According to DD-PBE0 on HSE06 geometries, the F interstitial adjacent to the H interstitial in m-zirconium oxide (charge -1, spin 1/2, about C1 symmetry, nucleus: Zr with 7 O at 2.11 to 2.30 Å and 1 H at 2.43 Å, with the most spin) (remark: hardly checked against measurements for such a metal; this charge is never the stable one; much of the isotropic part may be the PAW potential's error; the isotropic part is numerically unsure by about 3 MHz; the orbital term is left out, and may be large; the isotropic part lacks core polarization) has an isotropic ⁹¹Zr hyperfine coupling a of 69.2 MHz.